Computed values

Formula	System	Method	Remark	Saddle-point energy with respect to the gaseous reactant [eV]
RuO2* → RuO* + O* on Ru(0001) already carrying 3.9 × 10¹⁴ C adatoms/cm²	1.02 nm² cell	rev-vdW-DF2	this method missed its lab check on clean surfaces' barriers; the search may have missed a lower arrangement of the layer; any barrier to entering the layer is left out	-4.31